First-principles data

| crystal | case | method | bond length C-N (at the defect) [Å] | mean distance from B to 3 N neighbours (for the defect's B) [Å] |
|---|---|---|---|---|
| beta-Si₃N₄ | B_Si-C_N, defect charge +2, C1 point symmetry | PBEsol at r²SCAN's lattice | 1.349 | 1.483 |